- amorphous SiO2 with 4.1 OH per nm², band of the bend of OH bonded to Si (the higher in wavenumber of 2 such; one mode per cell) at the reacting site before the step O-H* + SiMe3Cl → O-SiMe3* + HCl, 1.5 nm² cell: r²SCAN+rVV10 (remark: one small patch, and a learned potential made the glass) contribution of the assigned motion to the band 73 %
- β-Si$_3$N$_4$(0001) with 6.0 NH$_2$/nm² and 6.0 NH/nm², band of the twist of CH2 bonded to C and Si (mixed with the rock of CH3 bonded to C; one mode per cell) at the reacting site after the step N-H* + Si(nPr)(OMe)3 → N-Si(nPr)(OMe)2* + MeOH, simulation cell of 1.5 nm²: r²SCAN+rVV10 (remark: the product may have lower forms) contribution of the assigned motion to the band 45 %
- clean Ru(0001) surface, band of the rock of CH2 bonded to C and Ru (mixed with the bend of CH bonded to two C, Pt and Ru; twist of CH2 bonded to C and Ru; the higher in wavenumber of 2 such; one mode per cell) at the reacting site after the step Pt(MeCp)Me3 → C9H15Pt* + H* (Pt(MeCp)Me3 dissociates at a C-H bond of the ring's methyl), simulation cell of 1.0 nm²: r²SCAN+rVV10 (remark: the product may have lower forms) contribution of the assigned motion to the band 36 %